1. monoclinic HfO2, F–H complex (F_i–H_i), charge +1, spin 1/2, about C1 symmetry, nucleus: Hf with 7 O at 2.05 to 2.32 Å and 1 F at 2.22 Å, 2.21 Å from the atom with the most spin: DD-PBE0 on HSE06 geometries (remark: the isotropic part lacks core polarization) isotropic component of the ¹⁷⁷Hf hyperfine tensor -8.36 MHz, ¹⁷⁷Hf anisotropic hyperfine parameter b (A∥ = a + 2b) 0.96 MHz